Simulation summary

HSE06 on r²SCAN geometries predicts that an In atom (bonded to 5 O; to 6 O without the defect; 2.23 Å from the defect) at an O vacancy (charge +2; the missing O was bonded to 3 In and 1 Zn; nearest metals In at 2.2 Å, In at 2.4 Å, In at 2.8 Å, In at 3.3 Å and Zn at 3.5 Å) in low-density non-crystalline InGaZnO₄ (mass density 5.53 g/cm³) (remark: such values missed their lab check, which had only other elements; a learned potential made the glass; includes a lasting rearrangement of the glass) has a quadrupole coupling C_Q of ¹¹⁵In of 399 MHz.